Simulation summary

At the HSE06 level, CoNiP (No. 129) shows an E_f of -0.40 eV per atom. According to PET-OMAD-S (machine-learned potential), PbGe4S2Se3 (No. 160) has an E_f of -0.30 eV per atom.